DFT results

[HSE06 ΔSCF on r²SCAN+rVV10 geometries] bare Si(100) slab with p(2×2) dimer buckling, N atom (bonded to H and 2 C, and to Si of the surface) of intact adsorbed HNEtMe, coverage 0.85 per nm² (remark: not checked against measurements): core-level N 1s binding-energy shift (relative to N bonded to H and 2 C in gaseous HNEtMe) = 1.57 eV